Calculated properties

tetragonal zinc silicate [I-42d, no. 122], (110) surface | r²SCAN | E_surf: 1.11 J/m2
triclinic C19N [P-1, no. 2], (110) surface | r2SCAN+rVV10 (remark: may be polar) | E_surf: 3.60 J/m2
Cd6BeNiCr16S32 [Cm], (112) surface | r²SCAN (remark: may be polar) | E_surf: 0.91 J/m2
tetragonal Ti4MnGa3 [P4/mmm, no. 123], (100) surface | r²SCAN | E_surf: 1.88 J/m2
rhombohedral SrAlC2 [R-3m, no. 166], (01-15) surface | r²SCAN | E_surf: 0.62 J/m2
cubic W4Si3 [I-43d, no. 220], (110) surface | r²SCAN | E_surf: 2.25 J/m2
chalcopyrite ZnGeSb2, (116) surface | r2SCAN+D4 | E_surf: 0.67 J/m2
Cr2Se2IBr [Pm], (102) surface | r2SCAN+rVV10 (remark: may be polar) | E_surf: 0.40 J/m2